DFT results

The point defect Pd_Ga in CuAu-I ordered InGaAs2 in P-4m2, No. 115 (In and Ga in alternate (001) planes (the real alloy is mostly random), charge -1) was studied in DFT-r2SCAN (remark: such values missed their lab check, which had only other elements; one k-point can split like atoms by about 0.3 eV), where its mean initial-state In 3d binding energy shift of 4 atoms at 4.0 Å from the defect centre, relative to the pristine crystal equals -0.21 eV, its mean initial-state In 3d binding energy shift of 4 atoms at 4.1 Å from the defect centre, relative to the pristine crystal equals -0.21 eV and its mean initial-state Ga 2p binding energy shift of 4 atoms at 4.3 Å from the defect centre, relative to the pristine crystal equals -0.46 eV.